PBE+U predicts that Sr2TiSnO6 (Fm-3m) has an electron effective mass of 0.49 m_0.

r2SCAN+D3(BJ)-ATM predicts that the (11-20) surface plane of Sc3AlN4 (R-3m) (6.2 Å film) has a specific surface energy of 2.87 J/m².